Q: What does DFT (r2SCAN) give for Cs2ZnO2 (P21/c)?
A: The average net Bader charge per Cs atom is 0.80 e, the average net Bader charge per Zn atom is 1.11 e and the average net Bader charge per O atom is -1.35 e.

Q: What does DFT (r2SCAN) give for MgZnSeS (R3m)?
A: The average net Bader charge per Mg atom is 1.67 e, the average net Bader charge per Zn atom is 0.87 e, the average net Bader charge per Se atom is -1.04 e and the average net Bader charge per S atom is -1.49 e.

Q: What does r2SCAN+rVV10 give for NbBr5 (P-1)?
A: The average net Bader charge per Nb atom is 2.13 e and the average net Bader charge per Br atom is -0.43 e.

Task: estimate the r2SCAN+rVV10 result for NpHCl5 (C2/c).
Answer: average net Bader charge per Np atom 2.31 e, average net Bader charge per H atom 0.43 e and average net Bader charge per Cl atom -0.55 e

Q: What does DFT (r2SCAN) give for Sc2B3C2 (Cmmm)?
A: The average net Bader charge per Sc atom is 1.67 e, the average net Bader charge per B atom is 0.68 e and the average net Bader charge per C atom is -2.69 e.

Task: estimate the DFT (r2SCAN) result for CsHgF5 (Imma).
Answer: average net Bader charge per Cs atom 0.96 e, average net Bader charge per Hg atom 1.91 e and average net Bader charge per F atom -0.57 e

Task: estimate the DFT (r2SCAN) result for Li4Ge (P213).
Answer: average net Bader charge per Li atom 0.84 e and average net Bader charge per Ge atom -3.37 e

Task: estimate the r2SCAN+U result for SnVO(PO4) (P-1).
Answer: average net Bader charge per Sn atom 1.48 e, average net Bader charge per V atom 2.02 e, average net Bader charge per P atom 3.88 e and average net Bader charge per O atom -1.48 e